Computed values

When a bilayer of α-In2Se3 (fourfold side up) on α-In2Se3 (fourfold side down) midway between AbBcA BaCcB and AbBcA CbAaC stacking (bottom-up stacking notation, uppercase anions, clamped-ion calculation in an external out-of-plane field D/ε0 (up is positive)) is calculated with DFT-LDA (remark: not checked against measurements), the energy relative to AbBcA BaCcB stacking at -2 V/nm is 24.32 meV per unit cell, the energy relative to AbBcA BaCcB stacking at -1 V/nm is 24.73 meV per unit cell, the energy relative to AbBcA BaCcB stacking at -0.4 V/nm is 24.94 meV per unit cell, the energy relative to AbBcA BaCcB stacking at 0 V/nm is 25.07 meV per unit cell, the energy relative to AbBcA BaCcB stacking at 0.4 V/nm is 25.19 meV per unit cell and the energy relative to AbBcA BaCcB stacking at 1 V/nm is 25.35 meV per unit cell.